B3LYP-D4/C-PCM predicts that the first intermediate in the aqueous cleavage of the Si-H bond of SiH2(NH2)-H (a cluster model of hydrogen-rich nitride or polysilazane) by HF2⁻ (3 further explicit waters, etchant at 1 mol/L, associative path; at this point: adduct) has a Si-H distance (bond to the leaving group) of 1.482 Å, a Si-F distance (new bond) of 1.756 Å and an angle between the new bond and the bond to the leaving group of 94 degrees.